Simulation summary

compound	case	method	remark	result
clean NiSi(010) (Pnma setting, b the shortest axis)	Cl atom (bonded to Si) of intact adsorbed SiCl4, θ = 0.89 nm⁻²	r²SCAN on r²SCAN+rVV10 geometries	the thin slab distorts; the surface is metastable, as it has a lower form; at best metastable, as a reacted form is lower	Cl Bader charge (ground state) -0.72 e
low-cristobalite SiO2 (101) facet terminated by single silanols at 4.9/nm²	Cl atom (in ClH3MoO3; bonded to Mo) of the adsorbed product of the step O-MoCl2(OH)2* + H2O → O-MoCl(OH)3* + HCl (earlier: MoCl5 binds at O-H and loses Cl as HCl, then H2O replaces the grafted group's Cl with OH, releasing HCl (twice)), θ = 0.61 nm⁻²	r²SCAN on r²SCAN+rVV10 geometries	the product may have lower forms	Cl Bader charge (ground state) -0.60 e; atoms-in-molecules (AIM) charge on Cl with the core vacancy present and its charge counted 0.08 e; screening electrons gained by the adsorbate with the core hole (Bader count, which overstates charge transfer) 0.21
OH/H-terminated Si(100)-(2×1) (one of each per dimer, all OH on the same side of the dimer row)	Cl atom (in ClMoO2; bonded to Mo) of the adsorbed product of the step O-H* + MoO2Cl2 → O-MoO2Cl* + HCl, θ = 0.85 nm⁻²	r²SCAN on r²SCAN+rVV10 geometries	the product may have lower forms	Cl Bader charge (ground state) -0.52 e
bare amorphous InGaZnO4 substrate	Cl atom (bonded to Zn, and to In of the surface) of intact adsorbed ZnCl2, θ = 0.86 nm⁻²	r²SCAN on r²SCAN+rVV10 geometries	one small patch, and a learned potential made the glass	Cl Bader charge (ground state) -0.63 e; atoms-in-molecules (AIM) charge on Cl with the core vacancy present and its charge counted 0.05 e; screening electrons gained by the adsorbate with the core hole (Bader count, which overstates charge transfer) 0.26
AlN(10-10), with one NH2 on each top Al and one H on each top N	Cl atom (bonded to Hf; one of 4 alike) of intact adsorbed HfCl4, coverage 1.08 per nm²	r²SCAN on r²SCAN+rVV10 geometries	-	Cl Bader charge (ground state) -0.63 e; atoms-in-molecules (AIM) charge on Cl with the core vacancy present and its charge counted 0.09 e; screening electrons gained by the adsorbate with the core hole (Bader count, which overstates charge transfer) 0.15; range of initial-state Cl 2p3/2 core-level shifts among like atoms (max − min) 0.41 eV
pristine iridium (111) substrate	Cl atom (bonded to 3 Ir of the surface) of the adsorbed product of the step BCl3 → BCl2* + Cl*, θ = 0.98 nm⁻²	r²SCAN on r²SCAN+rVV10 geometries	the product may have lower forms	Cl Bader charge (ground state) -0.35 e; atoms-in-molecules (AIM) charge on Cl with the core vacancy present and its charge counted 0.02 e; screening electrons gained by the adsorbate with the core hole (Bader count, which overstates charge transfer) 0.67
clean CoSi2(111) surface with Si–Co–Si trilayer termination	Cl atom (bonded to Ta; Cl-Ta 2.28 Å; one of 2 alike) of intact adsorbed TaCl5, θ = 0.91 nm⁻²	r²SCAN on r²SCAN+rVV10 geometries	at best metastable, as a reacted form is lower	Cl Bader charge (ground state) -0.50 e; atoms-in-molecules (AIM) charge on Cl with the core vacancy present and its charge counted 0.03 e; screening electrons gained by the adsorbate with the core hole (Bader count, which overstates charge transfer) 0.70
bare TiSi2 (001) substrate (C54 phase)	Cl atom (bonded to Ti of the surface) of reacted SiCl4 (split into Cl3Si (on Si and Ti) and Cl (on Ti)), θ = 0.64 nm⁻²	r²SCAN on r²SCAN+rVV10 geometries	the thin slab distorts; the surface is metastable, as it has a lower form; other products may be lower	Cl Bader charge (ground state) -0.64 e; atoms-in-molecules (AIM) charge on Cl with the core vacancy present and its charge counted -0.01 e; screening electrons gained by the adsorbate with the core hole (Bader count, which overstates charge transfer) 0.42
clean α-Al2O3(0001)	Cl atom (bonded to B, and to Al of the surface; one of 2 alike) of intact adsorbed BCl3, θ = 0.73 nm⁻²	r²SCAN on r²SCAN+rVV10 geometries	at best metastable, as a reacted form is lower; a bond of the surface opens	Cl Bader charge (ground state) -0.73 e; atoms-in-molecules (AIM) charge on Cl with the core vacancy present and its charge counted 0.00 e; screening electrons gained by the adsorbate with the core hole (Bader count, which overstates charge transfer) 0.17; range of initial-state Cl 2p3/2 core-level shifts among like atoms (max − min) 0.12 eV
Si3N4(0001) (β phase, NH2: 6.0 nm⁻², NH: 6.0 nm⁻²)	Cl atom (in Cl4H2NSi2; bonded to Si; Cl-Si 2.09 Å) of the adsorbed product of the step N-Si(SiCl3)Cl2* + NH3 → N-Si(SiCl3)Cl(NH2)* + HCl (earlier: Si2Cl6 binds at N-H and loses Cl as HCl; SiCl3 = trichlorosilyl), θ = 0.67 nm⁻²	r²SCAN on r²SCAN+rVV10 geometries	the product may have lower forms	Cl Bader charge (ground state) -0.77 e; atoms-in-molecules (AIM) charge on Cl with the core vacancy present and its charge counted -0.01 e; screening electrons gained by the adsorbate with the core hole (Bader count, which overstates charge transfer) 0.14
clean RuAl(110)	Cl atom (bonded to B) of intact adsorbed BCl3, θ = 1.00 nm⁻²	r²SCAN on r²SCAN+rVV10 geometries	at best metastable, as a reacted form is lower	Cl Bader charge (ground state) -0.69 e
aminated monoclinic HfO2(001) (bridging NH2: 3.8 nm⁻², bridging OH: 3.8 nm⁻²)	Cl atom (in Cl3Hf; bonded to Hf, and to Hf of the surface; accepting an H bond from N) of the adsorbed product of the step N-H* + HfCl4 → N-HfCl3* + HCl, θ = 0.95 nm⁻²	r²SCAN on r²SCAN+rVV10 geometries	the surface is metastable, as it has a lower form; the product may have lower forms	Cl Bader charge (ground state) -0.69 e; atoms-in-molecules (AIM) charge on Cl with the core vacancy present and its charge counted 0.03 e; screening electrons gained by the adsorbate with the core hole (Bader count, which overstates charge transfer) 0.23
pristine ruthenium (0001) substrate	Cl atom (in ClGa; bonded to Ga) of reacted GaCl3 (split into ClGa (on Ru) and 2 × Cl (on Ru)), θ = 0.99 nm⁻²	r²SCAN on r²SCAN+rVV10 geometries	other products may be lower; a charge-transfer final state, so the main line may lie higher	atoms-in-molecules (AIM) charge on Cl with the core vacancy present and its charge counted 0.05 e; screening electrons gained by the adsorbate with the core hole (Bader count, which overstates charge transfer) 0.82
an extra Cl atom in amorphous Ti37Al27C36	in one cell, at the highest saddle of the easiest endless path, with nearby atoms Al 2.22, Al 2.26, Ti 2.35, Al 2.54 Å away	r2SCAN meta-GGA	a learned potential made the glass	Bader charge on Cl -1.26 e; rough estimate of the partial volume of chlorine 16.0 Å^3; greatest distance moved by a host atom (one of the aluminum atoms) 0.79 Å
one additional Cl atom incorporated in an amorphous TaN matrix	in one cell, at the most stable site, with nearby atoms Ta 2.48, Ta 2.49, Ta 2.50, N 2.71, N 2.79, N 2.81, Ta 3.02 Å away	r2SCAN meta-GGA	a most stable site has a host atom moved to another place, and a lower one may have been missed; a learned potential made the glass	Bader charge on Cl -0.71 e; rough estimate of the partial volume of chlorine 9.0 Å^3; greatest distance moved by a host atom (one of the nitrogen atoms) 1.80 Å
clean NiAl(110)	Cl atom (bonded to Al and 2 Ni of the surface) of reacted WCl6 (split into Cl4W (on Al and Ni) and 2 × Cl (on Al and Ni)), θ = 1.08 nm⁻²	r²SCAN on r²SCAN+rVV10 geometries	other products may be lower	Cl Bader charge (ground state) -0.69 e; atoms-in-molecules (AIM) charge on Cl with the core vacancy present and its charge counted -0.12 e; screening electrons gained by the adsorbate with the core hole (Bader count, which overstates charge transfer) 0.55
clean TiN(100)	Cl atom (in Cl3Hf; bonded to Hf, and to Ti of the surface; one of 3 alike) of the adsorbed product of the step HfCl4 → HfCl3* + Cl*, θ = 0.86 nm⁻²	r²SCAN on r²SCAN+rVV10 geometries	the program warned about the relaxation's electronic state; the product may have lower forms	Cl Bader charge (ground state) -0.64 e; atoms-in-molecules (AIM) charge on Cl with the core vacancy present and its charge counted -0.05 e; screening electrons gained by the adsorbate with the core hole (Bader count, which overstates charge transfer) 0.73; range of initial-state Cl 2p3/2 core-level shifts among like atoms (max − min) 0.05 eV
germanium (100) surface in the 2×1 reconstruction with one chlorine atom bonded to each dimer atom	surface Cl atom (bonded to Ge; level with the surface's top heavy atom; one of 8 alike)	r²SCAN on r²SCAN+rVV10 geometries	-	Cl Bader charge (ground state) -0.50 e; atoms-in-molecules (AIM) charge on Cl with the core vacancy present and its charge counted 0.10 e
hydroxylated (0001) slab of wurtzite ZnO (bridging OH: 5.6 nm⁻²)	Cl atom (in Cl3Hf; bonded to Hf) of the adsorbed product of the step O-H* + HfCl4 → O-HfCl3* + HCl, θ = 0.92 nm⁻²	r²SCAN on r²SCAN+rVV10 geometries	the slab has an unscreened polarization field; the product may have lower forms	Cl Bader charge (ground state) -0.66 e; atoms-in-molecules (AIM) charge on Cl with the core vacancy present and its charge counted 0.10 e; screening electrons gained by the adsorbate with the core hole (Bader count, which overstates charge transfer) 0.27
one additional Cl atom incorporated in an amorphous MoN matrix	in one cell, at the most stable site, with nearby atoms Mo 2.45, Mo 2.46, Mo 2.52, Mo 2.63, N 2.67, N 2.67 Å away	r2SCAN meta-GGA	a most stable site has a host atom moved to another place, and a lower one may have been missed; a learned potential made the glass	Bader charge on Cl -0.66 e; rough estimate of the partial volume of chlorine 8.2 Å^3; greatest distance moved by a host atom (one of the nitrogen atoms) 2.93 Å
bare Al(111)	Cl atom (bonded to Mo, and to Al of the surface; one of 2 alike) of intact adsorbed MoO2Cl2, coverage 0.91 per nm²	r²SCAN on r²SCAN+rVV10 geometries	partly dissociated, with a bond stretched by over 18%; at best metastable, as a reacted form is lower	Cl Bader charge (ground state) -0.78 e; atoms-in-molecules (AIM) charge on Cl with the core vacancy present and its charge counted -0.12 e; screening electrons gained by the adsorbate with the core hole (Bader count, which overstates charge transfer) 0.52; range of initial-state Cl 2p3/2 core-level shifts among like atoms (max − min) 0.09 eV
clean GaN(10-10)	Cl atom (in Cl2MoO2; bonded to Mo, and to Ga of the surface) of reacted MoO2Cl2 (split into ClMoO2 (on Ga and N) and Cl (on Ga)), θ = 1.01 nm⁻²	r²SCAN on r²SCAN+rVV10 geometries	other products may be lower	Cl Bader charge (ground state) -0.61 e; atoms-in-molecules (AIM) charge on Cl with the core vacancy present and its charge counted 0.07 e; screening electrons gained by the adsorbate with the core hole (Bader count, which overstates charge transfer) 0.26
clean GaAs(110)	Cl atom (bonded to Ga of the surface) of reacted SiCl4 (split into Cl3Si (on As) and Cl (on Ga)), θ = 0.74 nm⁻²	r²SCAN on r²SCAN+rVV10 geometries	other products may be lower	Cl Bader charge (ground state) -0.61 e; atoms-in-molecules (AIM) charge on Cl with the core vacancy present and its charge counted 0.06 e; screening electrons gained by the adsorbate with the core hole (Bader count, which overstates charge transfer) 0.25
pristine rhodium (111) substrate	Cl atom (bonded to Ta) of intact adsorbed TaCl5, θ = 1.01 nm⁻²	r²SCAN on r²SCAN+rVV10 geometries	a charge-transfer final state, so the main line may lie higher	atoms-in-molecules (AIM) charge on Cl with the core vacancy present and its charge counted 0.03 e; screening electrons gained by the adsorbate with the core hole (Bader count, which overstates charge transfer) 0.85
bare Cu2O(111)	Cl atom (in Cl3Hf; bonded to Hf) of the adsorbed product of the step HfCl4 → HfCl3* + Cl*, coverage 0.81 per nm²	r²SCAN on r²SCAN+rVV10 geometries	another termination may be more stable; the surface is metastable, as it has a lower form; the product may have lower forms	Cl Bader charge (ground state) -0.63 e
pristine molybdenum (110) substrate	Cl atom (in Cl2Ti; bonded to Ti, and to Mo of the surface; one of 2 alike) of reacted TiCl4 (split into Cl2Ti (on Mo) and 2 × Cl (on Mo)), θ = 0.89 nm⁻²	r²SCAN on r²SCAN+rVV10 geometries	other products may be lower	Cl Bader charge (ground state) -0.68 e; atoms-in-molecules (AIM) charge on Cl with the core vacancy present and its charge counted -0.09 e; screening electrons gained by the adsorbate with the core hole (Bader count, which overstates charge transfer) 0.62
pristine copper (111) substrate	Cl atom (bonded to Mo, and to 2 Cu of the surface; one of 2 alike) of intact adsorbed MoCl5, θ = 1.14 nm⁻²	r²SCAN on r²SCAN+rVV10 geometries	may include a change of magnetic state	atoms-in-molecules (AIM) charge on Cl with the core vacancy present and its charge counted -0.03 e; screening electrons gained by the adsorbate with the core hole (Bader count, which overstates charge transfer) 0.59
gaseous hafnium tetrachloride (HfCl4)	Cl atom (bonded to Hf; one of 4 alike), isolated, in vacuum	r²SCAN on r²SCAN+rVV10 geometries	-	Cl Bader charge (ground state) -0.58 e; atoms-in-molecules (AIM) charge on Cl with the core vacancy present and its charge counted 0.13 e